| Crystal | Space group | Case | Theory | Result | measured |
|---|---|---|---|---|---|
| FeB-type hafnium monosilicide | - | (010) slab, 5.6 Å thin film | rev-vdW-DF2 | calculated energy gap 0.0 eV | - |
| hafnium titanate (HfTiO₄) | P2/c | - | DFT-PBEsol | a-axis lattice constant 5.466 Å; b 5.479 Å; c-axis lattice parameter 5.736 Å; calculated density 6.366 g cm⁻³; mean nearest-neighbour (NN) spacing 1.945 Å; angle between the a and c axes of the conventional cell 118.1 degrees | HfTiO4 (Pbcn): density = 7.21 g/cm³ |
| magnesium oxide (MgO) | Fm3̄m | (110) slab, 9.0 Å thin film | HSE06@PBE | ionization potential 6.0 eV | MgO (Fm-3m): ionisation energy = 6.7 eV (MIES) |
| MgZnSi₂O₆ | Cm | - | MACE-MPA-0 (machine-learned potential) | volume per atom 11 Å^3/atom | - |